manganese substituted for nickel at the (011) twin boundary in MnP-structured NiSi, segregant areal density 1.51 nm^-2 by DFT-r2SCAN → shortest Mn–Si interatomic distance 2.22 Å, shortest Mn–Ni interatomic distance 2.65 Å, Bader charge of the Mn solute 0.03 e, GB expansion along the plane normal, referenced to the clean GB -0.01 Å